DFT results

We ran ωB97M-V//PBE0-D3(BJ) on the gas-phase reaction [InMe2(NEtMe)]2 → 2 InMe2(NEtMe) (remark: not checked against measurements) and found that its dissociation enthalpy at 298 K is 210.2 kJ/mol, its Gibbs energy of reaction at 298 K and 1 bar is 140 kJ/mol, its Gibbs energy of reaction at 500 K and 1 bar is 94 kJ/mol and its Gibbs energy of reaction at 700 K and 1 bar is 50 kJ/mol.

We ran ωB97M-V//PBE0-D3(BJ) on the gas-phase reaction [InH2Br]2 → 2 InH2Br (remark: not checked against measurements) and found that its dissociation enthalpy at 298 K is 120.1 kJ/mol, its Gibbs energy of reaction at 298 K and 1 bar is 73 kJ/mol, its Gibbs energy of reaction at 500 K and 1 bar is 40 kJ/mol and its Gibbs energy of reaction at 700 K and 1 bar is 8 kJ/mol.

We ran ωB97M(2)//PBE0-D3(BJ) on the gas-phase reaction [Sc(iBu)3]2 → 2 Sc(iBu)3 (remark: not checked against measurements) and found that its dissociation enthalpy at 298 K is 194.5 kJ/mol.

When the gas-phase reaction [IrCl(cod)]2 → 2 IrCl(cod) (cod: 1,5-cyclooctadiene) is calculated with PBE0-D3(BJ) (remark: not checked against measurements), the dissociation enthalpy at 298 K is 237.4 kJ/mol and the reaction entropy at 298 K and 1 bar is 221 J/(mol K).